{"formula": "HfNb₅AlSn", "sg": "Pmm2", "xc": "r²SCAN", "magnetic moment [μB per atom]": 0.00}
{"formula": "PClF4", "sg": "Cmcm", "xc": "HSE", "calculated least direct gap [eV]": 7.37}